Calculations on the band of the Hf-O stretch of OH bonded to Hf and Zr (one mode per cell) at the reacting site after the step Zr-O-H* + HfCl4 → Zr-O-HfCl3* + HCl (earlier: ZrCl4 binds at O-H and loses Cl as HCl, then H2O replaces the grafted group's Cl with OH, releasing HCl (three times)) on α-cristobalite SiO2(101) surface with 4.9 single silanol groups per nm² (lateral cell size 1.6 nm²) with GGA-PBEsol (remark: the product may have lower forms) yield an average bond length for the stretching mode of 2.159 Å.
Calculations on the band of the C-C stretch of CH3 bonded to C (mixed with the N-C stretch of CH2 bonded to C and N; the 3rd highest in wavenumber of 3 such; 2 modes per cell) at the reacting site after the step Hf(NEtMe)4 → Hf(NEtMe)3* + NEtMe* on bare Si(100), with buckled dimers (p(2×2)) (1.2 nm² cell) with r²SCAN+rVV10 (remark: the product may have lower forms) yield an average bond length for the stretching mode of 1.522 Å, a longitudinal Cartesian force constant between the bonded atoms of 17.9 eV/Å² and a contribution of the assigned motion to the band of 30 %.
With r²SCAN+rVV10, we obtain for the band of the Si-C stretch of CH3 bonded to Si (one mode per cell) at the reacting site before the step F* + SiMe3* → SiMe3F (earlier: SiMe3F dissociates at its bond to F) on clean Mo(110) (lateral cell size 1.1 nm²) an average bond length for the stretching mode of 1.894 Å and a longitudinal Cartesian force constant between the bonded atoms of 12.1 eV/Å².
Calculations on the band of the antisymmetric Ti-O stretch of O bonded to three Ti (16 modes per cell) on TiN(111), with a full layer of O in the places of the next N, and H on one O in three (0.9 nm² cell) with GGA-PBEsol (remark: an idealized termination) yield an average bond length for the stretching mode of 1.971 Å.
With GGA-PBEsol, we obtain for the band of the symmetric N-C stretch of CH3 bonded to N (one mode per cell) at the reacting site after the step N-H* + Mo(NtBu)2(NMe2)2 → N-Mo(NtBu)2(NMe2)* + HNMe2 on β-Si3N4(0001) with 6.0 NH2 and 6.0 NH per nm² (1.5 nm² cell) (remark: the product may have lower forms) an average bond length for the stretching mode of 1.445 Å.
With GGA-PBEsol, we obtain for the band of the symmetric Hf-O stretch of O bonded to two Hf and Mo (mixed with the antisymmetric Mo-F stretch of F bonded to Hf and Mo; Hf-O stretch of OH bonded to two Hf; one mode per cell) at the reacting site before the step O-MoF5* + H2O → O-MoF4(OH)* + HF (earlier: MoF6 binds at O-H and loses F as HF) on hydroxylated monoclinic HfO2(-111) with terminal and bridging OH densities of 2.3 and 2.3 nm⁻² respectively (lateral cell size 1.3 nm²) (remark: other bonds also changed, which the equation doesn't show) an average bond length for the stretching mode of 2.156 Å.
With rev-vdW-DF2, we obtain for the band of the O-H stretch of OH bonded to Ga (one mode per cell) at the reacting site before the step O-HfCl3* + H2O → O-HfCl2(OH)* + HCl (earlier: HfCl4 binds at O-H and loses Cl as HCl) on a-InGaZnO4 with 6.9 surface OH sites per nm² (lateral cell size 1.2 nm²) (remark: one small patch, and a learned potential made the glass; other bonds also changed, which the equation doesn't show) an average bond length for the stretching mode of 0.974 Å.
Calculations on the band of the Hf-Cl stretch of Cl bonded to Hf (mixed with the motion of the slab's own bonds; 2 modes per cell) at the reacting site before the step HfCl3* → HfCl2* + Cl* (earlier: HfCl4 dissociates at its bond to Cl) on bare α-Al2O3(0001) (1.4 nm² cell) with rev-vdW-DF2 (remark: other bonds also changed, which the equation doesn't show) yield an average bond length for the stretching mode of 2.327 Å.